Within ωB97X-D3(BJ), the transition state of the gas-phase protolysis Ir(acac)3 + HI → Ir(acac)2I + Hacac (singlet path; Hacac: acetylacetone (enol), acac: acetylacetonate) is found to have a breaking Ir–O bond length of 2.08 Å, a Mayer bond order for the Ir-O bond being cleaved of 0.55, a breaking H–I bond length of 2.20 Å, a Mayer bond order for the H-I bond being cleaved of 0.26, a bond-forming Ir···I distance of 3.47 Å and a Mayer bond order between the bond-forming Ir and I atoms of 0.29.

Within ωB97X-D3(BJ), the gas-phase protolysis Ir(EtCp)(CO)2 + HCOOH → Ir(HCOO)(CO)2 + EtCpH (EtCpH: 1-ethylcyclopentadiene) is found to have a length of the new iridium–oxygen bond in the first reaction product of 2.12 Å, a MBO of the newly formed Ir–O bond in product 1 of 0.88, a Hirshfeld partial charge on the Ir atom of the first product of 0.12 e, a length of the newly formed H–C bond in the second product of 1.11 Å and a BO_Mayer(H–C) of the new bond in product 2 of 0.92.